First-principles data

crystal & system & method & d(Hf–H) at the TS (bond formed) [angstrom] & d(C–H) at the TS (bond cleaved) [angstrom] & d(Hf–O) at the TS (bond cleaved) [angstrom] & lower bound on the imaginary frequency of the transition state [cm-1] \\
\hline
α-cristobalite SiO2(101) with 4.9 single silanols per nm² & reaction O-Hf(MeCp)2(OMe)* → O-HfH(MeCp)2* + H2C=O (β-hydride elimination; following O-H* + Hf(MeCp)2Me(OMe) → O-Hf(MeCp)2(OMe)* + CH4; the grafted Hf is bonded to one O of the surface), 1.63 nm² cell & r2SCAN+rVV10 & 1.93 & 1.87 & 2.89 & 141 \\